Computed values

Calculations on α-tungsten monoboride with r²SCAN (remark: not checked against measurements) yield a share of the projected density of states at the Fermi level (W s orbitals) of 1 %, a share of the projected density of states at the Fermi level (W p orbitals) of 1 %, a share of the projected density of states at the Fermi level (W d orbitals) of 85 %, a share of the projected density of states at the Fermi level (B s orbitals) of 1 % and a share of the projected density of states at the Fermi level (B p orbitals) of 13 %.
Calculations on ScPtGa in Pnma, no. 62 with r²SCAN (remark: not checked against measurements) yield a share of the projected density of states at the Fermi level (Sc s orbitals) of 1 %, a share of the projected density of states at the Fermi level (Sc p orbitals) of 2 %, a share of the projected density of states at the Fermi level (Sc d orbitals) of 43 %, a share of the projected density of states at the Fermi level (Pt s orbitals) of 2 %, a share of the projected density of states at the Fermi level (Pt p orbitals) of 4 % and a share of the projected density of states at the Fermi level (Pt d orbitals) of 15 %.